crystal	space group	system	theory	largest local spin magnetic moment μ_spin [Bohr magnetons]
scandium aluminum nitride Sc2AlN3	Immm	Hg_Al center, biaxially strained by -1.5% in the (001) plane ({110} in cubic notation), substituted fraction 1/5	mBJ	0.168
ZnCr2O2Se2	Cm	-	r2SCAN	2.583